DFT results

- the fourth transition state in the aqueous cleavage of the Si-N bond of Si(NH2)(OH)2-N(SiH3)2 (a cluster model of silicon nitride) by HO2⁻ (keeping its O-O bond), 3 further explicit waters, etchant at 1 mol/L, associative path; at this point: H transfer: ωB97M-V/SMD//B3LYP-D4 Si–N(leaving group) Wiberg bond index 0.41, IAO charge on the central Si atom 1.76 e, leaving-nitrogen IAO charge -1.17 e
- TS1 of aqueous Si–N scission by OH⁻ with N(CH3)4⁺ in the SiN cluster model Si(NHSiH3)(OH)2–NHSiH3, 3 further explicit waters, etchant at 1 mol/L, its parts already together, associative path; at this point: Si-O forms: ωB97M-V/SMD//B3LYP-D4 Si–N(leaving group) Wiberg bond index 0.75, IAO charge on the central Si atom 1.81 e, leaving-nitrogen IAO charge -1.19 e, Wiberg index of the developing Si···O bond 0.14